{"formula": "InAl2GaO6", "sg": "Pm, No. 6", "xc": "DFT-PBEsol", "ρ [g/cc]": 5.430, "mean nearest-neighbour (NN) spacing [Å]": 1.911, "unit-cell parameter a [Å]": 5.540, "cell length b [Å]": 3.139, "unit cell dimension c [Å]": 6.179, "lattice parameter β (conventional cell) [degrees]": 107.8}
{"formula": "NiCoIrSi6", "sg": "Imm2", "xc": "DFT-PBE", "near-Fermi-level density of states (DOS, window half-width ≈ 0.4 eV) [states/eV per atom]": 0.255}
{"formula": "Bi2PbTe4", "sg": "R3m, No. 160", "xc": "DFT-r2SCAN", "remark": "doubtful: it includes the strain energy of another functional's geometry", "formation energy [eV atom⁻¹]": -0.30, "lab value": "Bi2PbTe4 (R-3m): formation enthalpy = -150 kJ/mol"}
{"formula": "Mn2Na14O9", "sg": "P-3, No. 147", "case": "neutral vacant O site (site 2 of 3), 25-atom host supercell", "xc": "SCAN", "total magnetic moment per cell [μB]": 10, "maximum site-projected spin moment [μB]": 4.340}
{"formula": "Ba4GeBr4", "sg": "P-43m, No. 215", "case": "Br-site S (site 2 of 2), S doping level: 6.25%", "xc": "DFT-PBEsol", "remark": "doubtful", "total magnetic moment per cell [μB]": 0.242, "maximum site-projected spin moment [μB]": 0.025}
{"formula": "Sn4Au4NiCuAg2", "sg": "C2/m, No. 12", "xc": "WC", "remark": "doubtful: it includes the strain energy of another functional's geometry", "enthalpy of mixing ΔH_mix from the Cmcm end members AgCuAu2Sn2 and AgNiAu2Sn2 [meV per atom]": -0.235}
{"formula": "GaInPAs", "sg": "Cm, No. 8", "case": "neutral native P interstitial, 36-atom host supercell", "xc": "DFT-r2SCAN", "theoretical largest gap near EF [eV]": 0.423, "theoretical E_LUMO − E_HOMO [eV]": 0.423}
{"formula": "Sc5Si3", "sg": "P6_3/mcm, No. 193", "case": "Sc-site Ti (8-fold site), Ti doping level: 5%", "xc": "DFT-r2SCAN", "remark": "doubtful: the average over energy may be far from the value at the Fermi level itself, and can even change the other way", "near-Fermi-level density of states (DOS, window half-width ≈ 0.4 eV) [states/eV per atom]": 0.643}